Simulation summary

crystal, symmetry, system, theory, remark, result
LiInIr4O8, F-43m, -2% biaxial strain in the (001) plane, DFT (PBE), -, volume 12.4 Å³/atom
ordered Hg0.5Zn0.5Se0.5Te0.5, R3m, -, SevenNet-l3i5+D3(BJ) (machine-learned potential), -, heat of formation -0.31 eV per atom
Sr6N2BiAs, Fm-3m, on the lattice of Sr6N2BiSb, r2SCAN meta-GGA, -, Voigt–Reuss–Hill shear modulus 38.94 GPa; Young's modulus E in the Hill approximation 90.42 GPa; elastic constant C11 100.3 GPa; elastic constant C12 16.55 GPa; elastic constant C44 37.11 GPa
NbSSe, -, "sheet, +3% biaxial strain in its plane", DFT (PBEsol), doubtful, work function Φ 5.81 eV